Computed values

The band of the Si-N stretch of NH2 bonded to Hf and Si (2 modes per cell) at the reacting site after the step N-H* + HfCl4 → N-HfCl3* + HCl on α-cristobalite SiO2(101) with 4.9 NH2 per nm² (1.6 nm² cell) was studied in r2SCAN+rVV10 (remark: such values missed their lab check in r2SCAN+rVV10; one of several forms of this termination; the product may have lower forms), where its harmonic band position averaged over modes with intensities as weights equals 832 cm⁻¹ and its harmonic band position after H → D exchange equals 814 cm⁻¹.